DFT results

Compound; Symmetry; Case; Theory; Result
FePtPdNi; Pmmm; -3.6% equibiaxial strain in (010); BLYP; "density of states N(E) averaged over approximately EF ± 0.2 eV 1.008 states/eV per atom; average Fermi velocity 2.882 10⁵ m/s; electron spin polarization in an energy window around EF -56.48 %; maximum local spin moment 3.081 μ_B"
NbP; P-6m2; -; r2SCAN meta-GGA; "density of states N(E) averaged over approximately EF ± 0.2 eV 0.190 states/eV per atom; average Fermi velocity 3.613 10⁵ m/s"